Meep, on r2SCAN+U with the gap of HSE06 predicts that β′-MoO3 (No. 14) (gap: HSE06, wavelength: 238, period: 96, width: 29, height: 144) has a wire-grid extinction ratio at 238 nm of 49.5 dB and a wire-grid transmittance at 238 nm of 39 %.